ligand swap between (COD)Pt(CH3)2 and SiH(CH3)3 in the gas phase, forming (COD)PtH(CH3) + Si(CH3)4, cod: 1,5-cyclooctadiene by ωB97X-D3(BJ) => Pt–H internuclear separation for the new bond in the first-listed product 1.59 Å, Mayer's bond order for the new platinum-hydrogen bond in the first-listed product 0.92, charge on Pt in the first product from Hirshfeld population analysis 0.27 e, r(Si–C) for the bond formed in the second product 1.88 Å, Si-C Mayer BO (bond formed, product 2) 1.12, Hirshfeld atomic charge of Si in the second reaction product 0.39 e
gas-phase ligand exchange PtH2(MeCp)(CH3) + AlH3 → PtH3(MeCp) + AlH2(CH3) by ωB97X-D3(BJ) => Pt–H internuclear separation for the new bond in the first-listed product 1.55 Å, Mayer's bond order for the new platinum-hydrogen bond in the first-listed product 0.88, charge on Pt in the first product from Hirshfeld population analysis 0.25 e, r(Al–C) for the bond formed in the second product 1.95 Å, Al-C Mayer BO (bond formed, product 2) 1.07, Hirshfeld atomic charge of Al in the second reaction product 0.52 e